In3GaN3Sb (space group Amm2) by MACE-MPA-0 (machine-learned potential) -> polycrystalline shear modulus in the Voigt-Reuss-Hill approximation 26.96 GPa, aggregate Young's modulus Y (VRH) 72.54 GPa, isotropic Poisson ratio (VRH) 0.345, longitudinal wave velocity of the polycrystalline aggregate 4.243 km/s, transverse elastic wave velocity in the polycrystal 2.063 km/s, θD from the mean sound velocity 258.9 K